Calculated properties

Li2Lu2STe3 in C2 was studied in DFT (PBEsol), where its m_e* equals 0.76 m₀.

Within HISS, CaZnW2O8 in I-4 is found to have a m_e* of 0.97 m₀.

MgHg2Zn2Se5 in I-4m2 was studied in DFT-LDA, where its m_e* equals 0.04 m₀.

Within DFT (PBEsol), monoclinic MgCd2STe2 in Cm is found to have a m_e* of 0.11 m₀.

Ag3CuCl4 in I-42m was studied in r2SCAN meta-GGA, where its m_e* equals 0.28 m₀.

Within r2SCAN meta-GGA, cubic LiLaPtSn in F-43m is found to have a m_e* of 0.53 m₀.

monoclinic Pt2Cl5F3 in Cm was studied in HSE06 hybrid DFT, where its m_e* equals 0.68 m₀.

Within OFR2, monoclinic MgCdO2 in C2/c is found to have a m_e* of 0.25 m₀.